First-principles data

Formula	Symmetry	System	Method	Remark	Formation energy (EF = Eg/2) [eV]
La3CuSiSe7	P6_3	copper monovacancy, in the growth that favours it most	r2SCAN+rVV10 with HSE06 band edges	further charges may be stable	-0.04
ScAl7N8	Cm	Zr on Sc's site, in the growth that favours it most	r2SCAN with HSE06 band edges	further charges may be stable	0.39
In4AsP3	P-43m	phosphorus monovacancy, in the growth that favours it most	r2SCAN+rVV10 with HSE06 band edges	-	1.87
WMoSe4	P-6m2	tungsten monovacancy, in the growth that favours it most	r2SCAN+rVV10 with HSE06 band edges	-	3.25